HSE06-D3(BJ)//r²SCAN+rVV10 gives the reaction SiCl3* + H* → SiCl2* + HCl(g) (elimination from an adsorbed fragment; the group's Cl leaves with the other site's H, and its Si atom bonds to that site) at neighbouring atoms of two dimers in one row (Ge-SiCl3 and Ge-H) on otherwise H-terminated Si(001)-(2×1) (2.36 nm² supercell) (remark: not checked against measurements) an activation barrier of 2.94 eV and a reverse barrier (from the adsorbed products) of 1.30 eV.
HSE06-D3(BJ)//r²SCAN+rVV10 with a CCSD(T) cluster correction predicts that the etch step (*O)SiF3 + HBr(g) → *OH + SiBrF3(g) (HBr breaking the last Si-O back bond; once the site has reacted with 2 HF) on α-cristobalite SiO2(101) with 4.9 single silanols per nm² (1.63 nm² cell) (remark: r2SCAN+rVV10 missed its lab check on barriers; a higher saddle may lie on the way; the saddle covers only a later part of the step) has an activation barrier (from the start of the path) of 1.36 eV, a transition-state energy (relative to the separated reactants) of 1.17 eV and an overall barrier (largest rise from any state to a later one, desorption included) of 1.36 eV.
optB88-vdW//r²SCAN+rVV10 gives the reaction SiH4 → SiH3* + H* (opening one of the surface's Si-Si bonds) on Si(100)-2×1:Cl, with a single Cl on every dimer atom (surface cell area 1.18 nm²) (remark: r2SCAN+rVV10 missed its lab check on barriers) an activation barrier (from the adsorbed state) of 2.24 eV and a transition-state energy (relative to the separated reactants) of 2.04 eV.
optB88-vdW//r²SCAN+rVV10 predicts that the reaction N-H* + MoOCl4 → N-MoCl4(OH)* on AlN(0001), with NH2 on three in four of the top Al atoms and NH3 on the rest (1.00 nm² cell) (remark: r2SCAN+rVV10 missed its lab check on barriers; an electron probably moves on adsorption; other bonds change too; the adsorbed molecule is an ion; the polar slab has an unscreened field) has an activation barrier (from the adsorbed state) of 1.27 eV.
r²SCAN+rVV10 predicts that the ligand transfer O* + SF4 → O-SF3* + F*, which hands F to a top Hf atom (originally bonded to 5 O) on bare amorphous HfO2 (1.19 nm² cell) (remark: not checked against measurements; a lower path may exist; no saddle was found; one patch of a glass that a learned potential made) has an activation barrier (from the start of the path) of 0.00 eV.
optB88-vdW//r²SCAN+rVV10 predicts that the reaction O-H* + MoCl5 → O-MoCl4* + HCl on hydroxylated monoclinic ZrO2 (-111) surface with a bridging OH density of 4.5 nm⁻² (surface cell area 1.33 nm²) (remark: r2SCAN+rVV10 missed its lab check on barriers; a lower path may exist; includes a rearrangement of the surface) has an activation barrier (from the adsorbed state) of 1.13 eV.
PBE0-D3(BJ) on r²SCAN+rVV10 geometries gives the reaction Si-Si + NH3 → Si-NH2 + H-Si of one molecule with one Si-Si bond in hydrogenated amorphous silicon, with 10% H (modelled as H12Si108) (at one 2.48 Å bond picked for a low transition state, with the attacked Si bonded to 1 H and 3 Si, and the leaving Si to 4 Si at angles of 101°, 118° and 126° to the bond) (remark: barely checked against measurements; a learned potential made the glass; other bonds change too; probably about 0.2 eV too low, to judge by coupled cluster on molecules; the highest of 2 saddles; includes the molecule's move from another atom, where it may react more easily) an activation barrier (from the molecule's lowest state beside the bond) of 1.58 eV.
rev-vdW-DF2//r²SCAN+rVV10 predicts that the etch step *NH + HCl(g) → Cl (on 1 Ti) + *NH-H (HCl splitting its H-Cl bond; once the site has reacted with 1 HCl) on pristine TiN(100) surface (1.16 nm² supercell) (remark: not checked against measurements; a barrierless path may exist) has an activation barrier (from the adsorbed state) of 0.50 eV, a transition-state energy (relative to the separated reactants) of -0.04 eV and a reverse barrier of 0.41 eV.
RPBE//r²SCAN+rVV10 gives the reaction SiH2Cl2(g) → SiHCl2* + H* (dissociative adsorption) at the two atoms of one dimer (bare Ge and bare Ge) on clean strained Ge(001)-(2×1), ε_∥ = −1.5% (2.48 nm² supercell) (remark: r2SCAN+rVV10 missed its lab check on barriers) an activation barrier (from the adsorbed state) of 0.56 eV, a transition-state energy (relative to the separated reactants) of 0.80 eV, a reverse barrier of 1.59 eV and an overall barrier (largest rise from any state to a later one) of 0.80 eV.
r²SCAN+rVV10 gives the reaction N-H* + Ru(C6H6)(chd) → N-Ru(C6H6)(chd·H)* (Ru(C6H6)(chd) = (benzene)(1,3-cyclohexadiene)ruthenium) on amorphous Si3N4 with surface densities of 4.3 NH2 and 4.3 NH per nm² (surface cell area 1.16 nm²) (remark: this method missed its lab check on barriers; a lower path may exist; its edge-sharing tetrahedra may be unusually reactive; one patch of a glass that a learned potential made; other bonds change too; the slab has a lower form) an activation barrier (from the adsorbed state) of 1.84 eV and a transition-state energy (relative to the separated reactants) of 0.92 eV.
rev-vdW-DF2//r²SCAN+rVV10 predicts that the etch step *PtF + *F → PtF2(g) (the Pt is an adatom, and takes F from the terrace) on Pt(111) + 0.9 F nm⁻² (terrace) (1.07 nm² supercell) (remark: not checked against measurements; its electronic state is in doubt) has an activation barrier of 0.23 eV.
rev-vdW-DF2//r²SCAN+rVV10 gives the reaction [C2H3O2]* + Hf(NO3)4 → NO3* + [C2H3O2]Hf(NO3)3* at a full inhibitor layer of acetic acid (bound by AcOH → C2H3O2* + ½ H2; 7.6 per nm²) on clean Ru(0001) (surface cell area 1.57 nm²) (remark: not checked against measurements; an inhibitor lifts off the surface, over an unknown barrier; an unconfirmed saddle; the adsorbed precursor is ionized, so this holds only at about one per cell) an activation barrier (from the adsorbed state) of 0.78 eV.
r²SCAN on r²SCAN+rVV10 geometries predicts that the reaction Si-C + NH3 → Si-NH2 + H-C of one molecule with one Si-C bond in amorphous hydrogenated silicon carbonitride (a-SiCN:H) containing 21 at.% hydrogen (Si46N32C26H28 model) (3-bond average, typical sites) (remark: barely checked against measurements; the glass is a bond-switching model; this glass's gap and easiest reactions may be those of defects; probably about 0.2 eV too low, to judge by coupled cluster on molecules; many such bonds gave no path; at some sites a higher saddle may lie on the way; at some sites it includes the molecule's move from another atom, where it may react more easily) has an activation barrier (from the molecule's lowest state beside the bond) of 1.77 eV.
optB88-vdW//r²SCAN+rVV10 predicts that the reaction RuO4 → RuO4* (between the inhibitors) at a full inhibitor layer of 1-hexyne (bound by BuCCH → C6H9* + ½ H2; 6.1 per nm²) on clean Cu(111) (surface cell area 1.48 nm²) (remark: not checked against measurements; the adsorbed precursor is ionized, so this holds only at about one per cell; the inhibitors move aside, over an unknown barrier; the top may be a constrained point on the way into the layer) has an activation barrier (from the adsorbed state) of 1.37 eV.
r²SCAN+rVV10 gives the reaction OH* + BuCCH → C6H9* + H2O (BuCCH = 1-hexyne) on amorphous Al2O3 with 7.2 OH per nm² (1.11 nm² cell) (remark: this method missed its lab check on barriers; includes a surface proton's move; one patch of a glass that a learned potential made; the slab has a lower form) an activation barrier (from the adsorbed state) of 1.17 eV.
r²SCAN+rVV10 gives the reaction O-H* + Ru(EtCp)2 → O-Ru(EtCp)* + EtCpH (Ru(EtCp)2 = bis(ethylcyclopentadienyl)ruthenium) at a full inhibitor layer of acetic acid (bound by AcOH + OH* → C2H3O2* + H2O; 3.4 per nm²), less one molecule per cell, on amorphous WO3 with 4.1 OH per nm² (a model of tungsten's native oxide) (1.46 nm² cell) (remark: not checked against measurements; from a constrained structure, not a true saddle; its electronic state is in doubt; one patch of a glass that a learned potential made) an activation barrier (from the adsorbed state) of 1.38 eV.